DFT results

Task: estimate the DFT (PBEsol) result for CoIrAl in #216 (spins 120° spiral).
Answer: magnetic moment 0.0 μB/atom

Task: estimate the DFT (r2SCAN) result for TiCo4Al3 in I4/mmm (at 3 GPa).
Answer: magnetic moment 0.2 μB/atom

Q: What does PBEsol+SOC give for CuAl2GeO6 in P-3m1?
A: The magnetic moment is 0.1 μB/atom.

Task: estimate the r2SCAN+rVV10 result for Ta2MnPd9 in #123.
Answer: magnetic moment 0.4 μB/atom

Q: What does DFT (PBEsol) give for AgMnTiS4 in #74 (-3% biaxial strain in the (001) plane)?
A: The magnetic moment is 0.0 μB/atom.

Task: estimate the hybrid DFT (HSE06) result for Hf2ZrMoSe8 in #12 (remark: doubtful: a missing or small moment may come from starting with too little spin, or none).
Answer: magnetic moment 0.0 μB/atom

Task: estimate the DFT (PBEsol) result for WCo6 in #139.
Answer: magnetic moment 1.2 μB/atom

Q: What does hybrid DFT (HSE06) give for CaBe2Ge2-type UCo2P2?
A: The magnetic moment is 0.6 μB/atom.

Task: estimate the DFT (r2SCAN) result for Mn4FeRu3Ni4Ga4 in #215 (+1.5% uniaxial strain along [111]) (remark: doubtful).
Answer: magnetic moment 1.0 μB/atom

Q: What does hybrid DFT (HSE06) give for Ir2CoNiAl4 in #99?
A: The magnetic moment is 0.2 μB/atom.

Task: estimate the DFT (PBEsol) result for CoRhAl in #156.
Answer: magnetic moment 0.6 μB/atom

Task: estimate the hybrid DFT (HSE06) result for Hf2TiCrN4 in #65 (remark: doubtful).
Answer: magnetic moment 0.1 μB/atom

Task: estimate the hybrid DFT (HSE06) result for L12 CrPd3 (+1.6% biaxial strain in the (001) plane).
Answer: magnetic moment 0.1 μB/atom

Task: estimate the DFT (r2SCAN) result for FePd4Ni4 in #139 (+1.5% biaxial strain in the (110) plane).
Answer: magnetic moment 0.8 μB/atom

Q: What does LAK give for Sb2RuFeO6 in Cm?
A: The magnetic moment is 0.6 μB/atom.

Q: What does hybrid DFT (HSE06) give for SrSc2FeO6 in R-3?
A: The magnetic moment is 0.2 μB/atom.

Q: What does DFT (r2SCAN) give for PdPt4Ni3 in #139 (+1.5% biaxial strain in the (110) plane, other dimensions held)?
A: The magnetic moment is 0.6 μB/atom.

Task: estimate the DFT (r2SCAN) result for SrRuFeO6 in #163 (-4.5% biaxial strain in the (0001) plane).
Answer: magnetic moment 0.7 μB/atom

Task: estimate the PBEsol+SOC result for Fe3As in Pm-3n.
Answer: magnetic moment 1.7 μB/atom

Q: What does r2SCAN+rVV10 give for ordered MoReS1.5Te2.5 in #156 (at 1 GPa)?
A: The magnetic moment is 0.1 μB/atom.

Q: What does DFT (r2SCAN) give for Fe6Pt5Ni in Immm (-1% biaxial strain in the (100) plane)?
A: The magnetic moment is 1.8 μB/atom.

Q: What does DFT (PBEsol) give for Nb2Co7 in #12 (remark: doubtful)?
A: The magnetic moment is 0.6 μB/atom.

Task: estimate the DFT (r2SCAN) result for CoInRu4 in Pm.
Answer: magnetic moment 0.3 μB/atom

Q: What does DFT (PBEsol) give for Ta5Fe in #65 (spins alternating (001) planes)?
A: The magnetic moment is 0.0 μB/atom.